DFT results

formula, system, functional, remark, result
amorphous SiO2 surface with 1.4 free OH/nm², "etch step (*O)2SiF2 + Cl2(g) → (*O)SiClF2 + *OCl (Cl2 breaking the Si-O back bond; once the site has reacted with 1 HF), at the Si that starts bonded to F at 1.58, F at 1.58, O at 1.59 and O at 1.60 Å, whose 1.59 Å bond breaks, 1.45 nm² cell", r2SCAN+rVV10, "not checked against measurements; one patch of a glass that a learned potential made; one site of one small amorphous model; the surface is metastable, as it has a lower form", energy of adsorption before reaction (negative = favourable) -0.38 eV; energy of the product state with respect to the non-interacting reactants 1.28 eV; reaction energy at the most favourable site found (product relative to separated reactants) 1.19 eV
Si(111) covered by 1 ML H (one per top Si atom), "etch step (*Si)Si(OH)3 + HF(g) → *SiH + SiF(OH)3(g) (HF breaking the last Si-Si back bond; once the site has reacted with 2 H2O), 1.15 nm² cell", ωB97M-V//r2SCAN+rVV10 with a CCSD(T) cluster correction, not checked against measurements, "adsorption energy of the reactant in the initial state, negative when bound -0.47 eV; energy of reaction between the separated reactants and the separated products -1.80 eV; E(adsorbed products) − E(separated reactants) -2.21 eV; reaction energy of the product desorption step 0.41 eV"
(0001) face of beta-Si3N4 carrying 6.0 OH and 6.0 NH groups per square nanometer, "etch step (*N)2(*NH)Si(OH) + HCl(g) → (*N)(*NH)SiCl(OH) + *NH (HCl breaking the Si-N back bond (to *N)), 1.50 nm² cell", HSE06-D3(BJ)//r2SCAN+rVV10, "not checked against measurements; the surface is metastable, as it has a lower form", energy of adsorption before reaction (negative = favourable) -0.36 eV; energy of the product state with respect to the non-interacting reactants 0.45 eV
H-terminated Si(001)-(2×1) except at the reaction site, "reaction GeCl4(g) → GeCl3* + Cl* (dissociative adsorption) at the two atoms of one dimer (bare Ge and bare Ge), 2.36 nm² cell", HSE06-D3(BJ)//r2SCAN+rVV10 with a ωB97M-V cluster correction, not checked against measurements, "ΔE_ads before reaction (negative if bound) -0.57 eV; overall reaction energy, from the separated reactants to the product -2.74 eV"